Simulation summary

Formula & Symmetry & System & Method & Magnetic moment of W [μB] \\
\hline
Ru & P63/mmc & solute W on the (0001) surface, unreconstructed, with the B step (close-packed, with a triangular microfacet), on the vicinal (01-19) surface with terraces 10.5 Å wide on average, between A and B steps in turn, one W per 8.1 Å of step, with W attached to the step as an adatom & DFT-PBEsol & 0.0 \\